At the r²SCAN+SOC level, IrPt3Ge4 (Pm) shows a mean density of states in a window of roughly ±0.4 eV centred on E_F of 0.261 states/eV per atom. According to HISS, a neutral Ta-on-Mo antisite defect in Ta2W3MoN6 (P3m1) (48-site supercell) has a mean density of states in a window of roughly ±0.4 eV centred on E_F of 0.408 states/eV per atom. At the PBEsol level, a neutral vacant Sn site (next to 4 Au and 8 Pd) in Pd7Au6Sn3 (P4/mmm) (32-site supercell) shows a mean density of states in a window of roughly ±0.4 eV centred on E_F of 0.352 states/eV per atom. According to rVV10, Bi substituting for Nb (6-fold site) in Nb2W2S7Te (Cm) (1 in 8) (remark: doubtful: it relaxed to a cell whose proportions differ from the given one's by over 8%) has a mean density of states in a window of roughly ±0.4 eV centred on E_F of 0.425 states/eV per atom. At the MS1 level, a neutral Zn-on-Rh antisite defect in TaRhZn2 (P4mm) (32-site supercell) shows a mean density of states in a window of roughly ±0.4 eV centred on E_F of 0.474 states/eV per atom. According to TM, Zr5GaCdIn (Ima2) has a mean density of states in a window of roughly ±0.4 eV centred on E_F of 1.170 states/eV per atom. At the r2SCAN level, Ti3Co2Ru2Al (C2/m) shows a mean density of states in a window of roughly ±0.4 eV centred on E_F of 0.362 states/eV per atom, a spin polarisation of the electronic states near the Fermi level of 64.62 %, a largest on-site spin moment of 1.085 Bohr magnetons and a ΔE_mix vs. I4/mmm Ti3Ru4Al and I4/mmm Ti3Co4Al of 21.36 meV atom⁻¹. At the r²SCAN+SOC level, Ta2WS5Se (Cm) shows a mean density of states in a window of roughly ±0.4 eV centred on E_F of 0.503 states/eV per atom.